Simulation summary

## stannite Cu2HgGeS4 (I-42m), +1% biaxial strain in the (110) plane, other dimensions held
GAM results
strain energy: 1.347 meV atom⁻¹
⟨σ_∥⟩ (tension positive): 1.190 GPa